Calculated properties

[r²SCAN on r²SCAN+rVV10 geometries] hydroxylated (-111) surface of monoclinic ZrO2 with 4.5 bridging OH groups per nm², surface Zr atom (bonded to 6 O, and to Cl of the adsorbate; 1.5 Å below the adsorbate-free surface's top heavy atom; one of 2 alike) beside intact adsorbed MoOCl4, surface coverage 0.75 nm⁻² (remark: a bond of the surface opens): Bader charge of Zr (ground state) = 2.63 e, Bader charge of Zr (with the core hole, counting its charge) = 2.67 e, range of the initial-state Zr 3d5/2 shifts over the like atoms (highest less lowest) = 0.25 eV